* Nb in Im-3m, (001) surface, 11.6 Å film: revPBE density of states within about 0.2 eV of the Fermi energy 1.312 states/eV per atom
* Mo3ReS8 in Cm, sheet, 2 layers: PBE+D3(BJ) density of states within about 0.2 eV of the Fermi energy 0.369 states/eV per atom
* cubic ditantalum carbide(001) surface in Fd-3m, 8.8 Å thin film: optB88-vdW density of states within about 0.2 eV of the Fermi energy 0.688 states/eV per atom
* orthorhombic palladium diselenide(100) surface, 6.3 Å thin film: DFT (r2SCAN) density of states within about 0.2 eV of the Fermi energy 0.224 states/eV per atom